DFT results

La<sub>3</sub>FeGa<sub>5</sub> (P-62m, hexagonal)
functional: r2SCAN
density of states at the Fermi energy: 0.48 per eV per atom

HfNb<sub>2</sub>Ir (F-43m, cubic)
functional: r2SCAN
shortest Hf–Ir distance: 2.82 Å
shortest Hf–Nb distance: 2.82 Å
distance between nearest niobium atoms: 2.82 Å

LiMnNiGe (F-43m, cubic)
functional: r2SCAN
magnetization M: 1.00 Bohr magnetons per atom

Y2Pd5Ga4 (Fmmm)
functional: r2SCAN
ratio of absorption cross-section to particle volume for a small sphere suspended in water at wavelengths of 400 to 700 nm: 22 μm²/μm³
ratio of absorption cross-section to particle volume for a small sphere suspended in water at wavelengths of 700 to 1350 nm: 6.0 μm²/μm³